DFT results

LDA+SOC predicts that hexagonal SiTe2 (silicon ditelluride) (P63/mmc, No. 194) has an energy relative to the 1T phase of 170.2 meV per atom.

PET-OMat-S (machine-learned potential) predicts that rhombohedral Nb2W5 (R-3m, No. 166) has a V/N of 16.7 A^3/atom.

MGGAC gives trigonal ZrPt2SSe5 (P3m1, No. 156) a computed minimum vertical band gap of 1.133 eV.

optB88-vdW gives monoclinic ordered In0.5Ga0.5P0.75As0.25 (Pm, No. 6) a V/N of 24.9 A^3/atom.

r2SCAN meta-GGA gives Ti2Nb4Mo8AlAg (C2/m) a computed E_gap of 0.00 eV.

GGA-PBEsol gives rhombohedral ordered Sn0.5Ge0.5Se0.5Te0.5 (R3m, No. 160) (+2% isotropic strain within the (10-10) plane) a V/N of 27.0 A^3/atom.

r²SCAN+SOC gives hexagonal Pd5AuSn3 (P63/mcm, No. 193) a DOS within ~0.4 eV of EF of 0.317 states/eV per atom.

HSE06 hybrid DFT predicts that tetragonal Cs5AuO2Te (P4/mmm, No. 123) has a computed E_gap of 2.19 eV.

HSEsol gives trigonal Cr3NbHf2N6 (P3m1, No. 156) (external pressure of 5 GPa) a net magnetic moment μ of 0.61 μ_B/atom.

HSE06 hybrid DFT predicts that tetragonal NaLiBeGeSe4 (I-4, No. 82) ([001] axis strained uniaxially by -1%) has an average transverse strain of 0.340 %.

SG4 predicts that La9Mn2Sn3 (P-3m1) has a V/N of 28.6 A^3/atom.

HSE06 hybrid DFT predicts that Ca2TeSe2 (I4/mmm) has a mass per unit volume of 4.366 g cm⁻³, an average nearest-neighbor distance of 2.877 Å, an a of 4.118 Å, a c lattice constant of 16.41 Å and a Ca-site bond length averaged over the 5 nearest neighbours of 3.001 Å.

HISS gives tetragonal Mo3Pt12Al (P4/mmm, No. 123) (constrained to the Cr3Pt12Al lattice) a DOS within ~0.4 eV of EF of 0.404 states/eV per atom, a spin polarisation near the Fermi level of 46.35 % and a maximum atom-resolved spin moment of 1.909 μB.

r2SCAN meta-GGA predicts that orthorhombic CuPd4In (Cmmm, No. 65) has a mass per unit volume of 11.07 g cm⁻³, an average nearest-neighbor distance of 2.696 Å, an a of 4.086 Å, a unit-cell edge length b of 10.89 Å, a c lattice constant of 4.073 Å and a Cu-site bond length averaged over the 12 nearest neighbours of 2.761 Å.

r²SCAN+D3(BJ)-ATM predicts that cubic TiIn7 (Fm-3m, No. 225) has a DOS within ~0.2 eV of EF of 0.652 states/eV per atom.

r2SCAN meta-GGA gives monoclinic ordered FeCoSi0.25Ge0.75 (Cm, No. 8) (remark: doubtful: the cells may differ in a second way, such as a distortion that only some of them made, so their differences needn't come from the stated change) a total energy with respect to the Pm-ordered phase of -14.37 meV per atom.